First-principles data

Crystal; Symmetry; Case; Theory; Remark; E_form [eV]
Ba₂AuIn₃Al₄; #115; neutral N interstitial defect (Nᵢ), 30-atom supercell, elemental reference states; hybrid DFT (HSE06); doubtful: it includes the strain energy of another functional's geometry; -0.18
Y4BiAs2Se; P2/m; neutral As vacancy (site 1 of 2), 32-atom cell, from the pure elements; DFT (r2SCAN); -; 4.44
LaAuOS; #67; neutral Au interstitial (Auᵢ), 32-atom supercell, elemental reference states; hybrid DFT (HSE06); doubtful: it includes the strain energy of another functional's geometry; 3.44
CaTi₂Ga₄; #139; neutral Ga interstitial (Gaᵢ), 28-atom supercell, elemental reference states; PET-MAD-S 1.6 (machine-learned potential); -; 2.82